r2SCAN meta-GGA gives a (010)-oriented Pb3 Se1 Te2 surface in C2/c (13.4-Å-thick slab) a mean distance to the nearest neighbour of 2.981 Å, a distance between the film's outermost nuclei of 11.86 Å and a shortest distance between two atoms of 2.879 Å.

DFT (PBEsol) gives a (110)-oriented Ru4 V1 Zr5 surface in P4/mmm (9.1-Å-thick slab) (remark: doubtful) a mean distance to the nearest neighbour of 2.694 Å, a distance between the film's outermost nuclei of 6.972 Å and a shortest distance between two atoms of 2.626 Å.

r2SCAN meta-GGA predicts that the (10-10) surface of VIr3 in P63/mmc (9.4 Å film) has a mean distance to the nearest neighbour of 2.600 Å, a distance between the film's outermost nuclei of 7.579 Å and a shortest distance between two atoms of 2.541 Å.

DFT (PBEsol) predicts that a (110)-oriented Al5 Co4 Pt1 surface in P4/mmm (4.0-Å-thick slab) has a mean distance to the nearest neighbour of 2.431 Å, a distance between the film's outermost nuclei of 2.267 Å and a shortest distance between two atoms of 2.419 Å.

r2SCAN meta-GGA predicts that the (001) surface of IrPt8 in I4/mmm (7.8 Å film) has a mean distance to the nearest neighbour of 2.708 Å, a distance between the film's outermost nuclei of 5.781 Å and a shortest distance between two atoms of 2.686 Å.

r2SCAN meta-GGA predicts that the (10-10) surface of CoNi3 in R-3m (4.2 Å film) has a mean distance to the nearest neighbour of 2.372 Å, a distance between the film's outermost nuclei of 3.290 Å and a shortest distance between two atoms of 2.333 Å.

DFT (PBEsol) predicts that a (100)-oriented mercury selenide surface in Pmmn (4.3-Å-thick slab) has a mean distance to the nearest neighbour of 2.525 Å, a distance between the film's outermost nuclei of 2.512 Å and a shortest distance between two atoms of 2.513 Å.

HSE06 hybrid DFT gives a (010)-oriented Se1 Te1 Zn2 surface in Cm (6.2-Å-thick slab) a mean distance to the nearest neighbour of 2.471 Å, a distance between the film's outermost nuclei of 4.654 Å and a shortest distance between two atoms of 2.395 Å.

r2SCAN meta-GGA gives a (001)-oriented Au1 Mg8 Rh2 surface in C2/m (12.4-Å-thick slab) a mean distance to the nearest neighbour of 2.641 Å, a distance between the film's outermost nuclei of 12.79 Å and a shortest distance between two atoms of 2.463 Å.

r2SCAN meta-GGA predicts that a (11-20)-oriented Ag1 Al2 Co1 surface in P-3m1 (8.5-Å-thick slab) has a mean distance to the nearest neighbour of 2.453 Å, a distance between the film's outermost nuclei of 7.258 Å and a shortest distance between two atoms of 2.308 Å.

HSE06 hybrid DFT predicts that a (100)-oriented Be1 S4 Zn3 surface in I-42m (5.2-Å-thick slab) has a mean distance to the nearest neighbour of 2.094 Å, a distance between the film's outermost nuclei of 5.627 Å and a shortest distance between two atoms of 1.980 Å.

r2SCAN meta-GGA predicts that a (101)-oriented Cr8 Mo1 surface in I4/mmm (5.4-Å-thick slab) has a mean distance to the nearest neighbour of 2.239 Å, a distance between the film's outermost nuclei of 4.207 Å and a shortest distance between two atoms of 2.166 Å.

HSE06 hybrid DFT predicts that a (100)-oriented Br5 Cs2 F1 Re1 surface in I4mm (14.9-Å-thick slab) (remark: not the ground state) has a mean distance to the nearest neighbour of 2.619 Å, a distance between the film's outermost nuclei of 14.71 Å and a shortest distance between two atoms of 1.938 Å.

r2SCAN meta-GGA predicts that a (10-10)-oriented Ge1 Ir1 Mg1 surface in P-62m (11.4-Å-thick slab) has a mean distance to the nearest neighbour of 2.536 Å, a distance between the film's outermost nuclei of 10.38 Å and a shortest distance between two atoms of 2.429 Å.

DFT (PBEsol) gives the (110) surface of TiMnRuAl in F-43m (8.4 Å film) a mean distance to the nearest neighbour of 2.493 Å, a distance between the film's outermost nuclei of 6.551 Å and a shortest distance between two atoms of 2.385 Å.

HSE06 hybrid DFT predicts that the (010) surface of K2CdO2 in Pbcn (12.3 Å film) has a mean distance to the nearest neighbour of 2.334 Å, a distance between the film's outermost nuclei of 10.34 Å and a shortest distance between two atoms of 2.129 Å.